Computed values

Crystal	System	Functional	Remark	Binding energy (positive if bound) relative to interstitial F 4.8 Å into the amorphous Al2O3 (Fermi level at the VBM of amorphous In3GaZn2O8) [eV]	Binding energy (positive if bound) relative to interstitial F 4.8 Å into the amorphous Al2O3 (Fermi level at mid-gap of amorphous In3GaZn2O8) [eV]	Binding energy (positive if bound) relative to interstitial F 4.8 Å into the amorphous Al2O3 (Fermi level at the CBM of amorphous In3GaZn2O8) [eV]
O-deficient site (V_O) with added F close to the a-Al2O3/a-In3GaZn2O8 interface	in the amorphous Al2O3, 2.2 Å away from interface 1	r2SCAN	one site in one model; a nearby site is lower; a lower state of another sort isn't counted; a lower structure may be missing; not checked against measurements	2.16	2.16	2.16